First-principles data

A surface W atom (bonded to 10 W, and to 2 C of the adsorbate; level with the adsorbate-free surface's top heavy atom) beside the adsorbed product of the step W(CO)5* → W(CO)4* + CO* (earlier: W(CO)6 dissociates at its bond to CO) on bare W(110) surface (surface coverage 0.88 nm⁻²) was studied in r2SCAN ΔSCF on r2SCAN+rVV10 geometries (remark: its lab check passed, but had no case like this; the product may have lower forms), where its core-level W 4f7/2 binding energy (from the Fermi level, calibrated to one measured line) equals 31.06 eV, its core-level W 4f7/2 binding-energy shift (relative to the substrate's own line) equals -0.33 eV, its initial-state part of the W 4f7/2 shift (relative to the substrate's own line) equals -0.26 eV and its final-state (screening) part of the W 4f7/2 shift (relative to the substrate's own line) equals -0.07 eV.